Simulation summary

formula, system, functional, "harmonic mode frequency ω (64-site supercell, Brillouin zone sampled at one point) [1/cm]"
Si, "nitrogen–oxygen complex (N_Si–Oᵢ), charge -1, C1 symmetry, local vibrational mode: the highest of 4, an asymmetric Si-O-Si stretch", RPBE at r2SCAN's lattice, 1039